- RuCoZnGe (space group F-43m): PBEsol mean Fermi velocity 5.419 10⁵ m/s, shear modulus (Hill average) 84.50 GPa, Young's modulus (Hill average) 224.5 GPa, elastic constant C11 322.9 GPa, elastic constant C12 165.6 GPa, elastic constant C44 88.65 GPa
- hcp Au (space group P63/mmc): revPBE+D3(BJ) mean Fermi velocity 12.47 10⁵ m/s
- TiMoN2 (space group P-3m1): PBEsol mean Fermi velocity 3.708 10⁵ m/s
- NiCu₂ (space group Immm): r2SCAN mean Fermi velocity 5.083 10⁵ m/s
- Ca₃Sr (space group Pm-3m): r²SCAN+D4 (remark: doubtful) mean Fermi velocity 3.502 10⁵ m/s
- TiS₂ (space group P-3m1): LDA mean Fermi velocity 3.567 10⁵ m/s
- Heusler FeCo₂Ge: PBE mean Fermi velocity 3.273 10⁵ m/s, largest spin moment on one atom 2.895 μB
- delafossite PdCoO₂: PBE mean Fermi velocity 5.641 10⁵ m/s
- GdO (space group F-43m): PBE (remark: not the ground state) mean Fermi velocity 1.886 10⁵ m/s, largest spin moment on one atom 6.877 μB
- TaNbAsP (space group Imm2): PBEsol (remark: doubtful) mean Fermi velocity 3.236 10⁵ m/s
- L12 LuGa₃: PBEsol (remark: doubtful) mean Fermi velocity 7.446 10⁵ m/s
- InGaNAs (space group R3m): PBE (remark: doubtful) mean Fermi velocity 3.695 10⁵ m/s
- L10 NiCu: r2SCAN mean Fermi velocity 3.221 10⁵ m/s
- LuIn₃ (space group Pm-3m): revPBE+D3(BJ) (remark: doubtful) mean Fermi velocity 7.277 10⁵ m/s
- W₃Mo (space group Cmmm): LDA (remark: doubtful) mean Fermi velocity 7.435 10⁵ m/s
- ZrN (space group P6₃/mmc): PBEsol (remark: doubtful) mean Fermi velocity 4.914 10⁵ m/s
- BaHfO₂ (space group R3m): PBEsol mean Fermi velocity 1.978 10⁵ m/s
- MgW (space group Cmmm): LDA (remark: doubtful) mean Fermi velocity 4.353 10⁵ m/s
- NbMo2 (space group P-3m1): r²SCAN+rVV10 (remark: doubtful) mean Fermi velocity 7.686 10⁵ m/s
- Fe₃Ni (space group Cmmm): PBEsol mean Fermi velocity 2.871 10⁵ m/s, largest spin moment on one atom 2.494 μB
- hcp Hf: WC (remark: doubtful) mean Fermi velocity 3.526 10⁵ m/s
- CeTiS₂ (space group R-3m): PBEsol mean Fermi velocity 2.147 10⁵ m/s
- SnGe (space group P63/mmc): PW91 mean Fermi velocity 9.196 10⁵ m/s
- NaYAgIn (space group P4mm): LDA (remark: doubtful) mean Fermi velocity 3.461 10⁵ m/s